DFT results

[vdW-DF2] tetragonal PbCs₂H₄ in I4/mmm: bulk modulus = 17 GPa
[GGA-PBEsol] tetragonal Al₄Zn₃Y in P4/mmm: mean atomic volume = 17.7 Å^3/atom
[r2SCAN+rVV10] Cr3N in P6322, -1.5% biaxial strain in the (0001) plane: computed band gap E_g = 0.00 eV
[r2SCAN+D3(BJ)] rhombohedral Cu₃Pt₂ in R-3m, biaxially strained by -2.4% in the (0001) plane: DOS near E_F (about ±0.2 eV) = 0.324 states/eV per atom, ΔE vs. the undeformed cell = 20.51 meV atom⁻¹, average in-plane stress (tensile positive) = -11.37 GPa
[LAK] tetragonal AuCuBa₂O₄ in P4/mmm (remark: doubtful: it includes the strain energy of another functional's geometry): ΔE_f = -1.87 eV atom⁻¹
[MACE-MPA-0 (machine-learned potential)] orthorhombic Co₃FeCe₂P₄ in C222: bulk modulus = 108 GPa
[GGA-PBEsol] orthorhombic Ir₃Ru in Pmmm: mean atomic volume = 13.9 Å^3/atom
[HSE06] cubic Ni₄PdW in F-43m: DOS near E_F (about ±0.2 eV) = 0.520 states/eV per atom
[r²SCAN] monoclinic MoGeO₂ in C2/m, biaxially strained by -3% in the (010) plane: unit-cell parameter a = 4.705 angstrom, length of lattice vector b = 2.853 angstrom, lattice constant c = 6.895 angstrom, ρ = 7.391 g/cm3, mean nearest-neighbor separation = 2.039 angstrom, shortest Mo–neighbor distance in the first coordination shell = 2.084 angstrom
[PET-OMAD-S (machine-learned potential)] monoclinic Ta₂SiGe in P2/m: G_H = 59.04 GPa, Young's modulus (Voigt–Reuss–Hill average) = 159.2 GPa, polycrystalline Poisson's ratio ν (Hill average) = 0.348, longitudinal acoustic velocity (polycrystalline average) = 4.591 km/s, speed of sound (shear waves, polycrystal) = 2.215 km/s, elastic Debye temperature θ_D = 294.4 K
[MACE-MPA-0 (machine-learned potential)] Fe3CoMn2 in P4/mmm: single-crystal elastic constant C44 = 124.6 GPa, polycrystalline Poisson's ratio ν (Hill average) = 0.246, longitudinal acoustic velocity (polycrystalline average) = 5.010 km/s, speed of sound (shear waves, polycrystal) = 2.907 km/s, elastic Debye temperature θ_D = 430.3 K
[GGA-PBEsol] monoclinic PtPdSr₂H₈ in C2/m: mean atomic volume = 11.8 Å^3/atom
[SCAN] monoclinic CsHBrI in Pm (remark: doubtful: it includes the strain energy of another functional's geometry): ΔE_f = -1.13 eV atom⁻¹
[GGA-PBEsol] CsCl-type RhY: DOS near E_F (about ±0.2 eV) = 0.525 states/eV per atom, average v_F = 4.881 10⁵ m/s, G_H = 37.93 GPa, Young's modulus (Voigt–Reuss–Hill average) = 103.0 GPa, single-crystal elastic constant C11 = 166.7 GPa, single-crystal elastic constant C12 = 98.80 GPa
[AM05] trigonal Ni₂IrRu₃ in P3m1: DOS near E_F (about ±0.2 eV) = 1.286 states/eV per atom
[HSE06] monoclinic Al₃Hg₃Sb₃SO₂ in Cm: electron effective mass m* = 0.26 m₀
[GGA-PBEsol] Co2AgAl in P3m1, -1% uniaxial strain along [1-100]: lowest zone-centre optic mode frequency (negative when imaginary) = 71.22 cm^-1
[r²SCAN] HfAuCuAl in F-43m: DOS near E_F (about ±0.2 eV) = 0.299 states/eV per atom, average v_F = 7.722 10⁵ m/s, Drude plasma energy ħω_p averaged over directions = 5.578 eV, ρ × λ (directional average) = 13.25 10⁻¹⁶ Ω m²
[MACE-MPA-0+D3(BJ) (machine-learned potential)] Zn2GeTe4 in I-42m, -0.75% uniaxial strain along [100] (remark: without LO-TO splitting): ω_max(Γ) = 212 cm^-1
[r²SCAN] tetragonal AlGaPbTe₄ in P4/nbm: ΔE_f = -0.48 eV atom⁻¹
[WC] tetragonal NiTiNb₂ in P4mm (remark: doubtful): average v_F = 1.918 10⁵ m/s
[HISS] rhombohedral In₃Mg₂ in R-3m: lowest zone-centre optic mode frequency (negative when imaginary) = 39.30 cm^-1
[r²SCAN] Si2GeSn in P3m1, -2% biaxial strain in the (10-10) plane: lattice constant c = 6.624 angstrom, ρ = 4.399 g/cm3, mean nearest-neighbor separation = 2.425 angstrom, shortest Sn–neighbor distance in the first coordination shell = 2.539 angstrom, maximum distance from Sn to its first-shell neighbors = 2.566 angstrom, lattice strain Δd/d_0 of the (10-10) planes = 1.064 %
[r²SCAN] Na2Pd3O4 in Immm, +2% uniaxial strain along [001]: lowest zone-centre optic mode frequency (negative when imaginary) = 74.29 cm^-1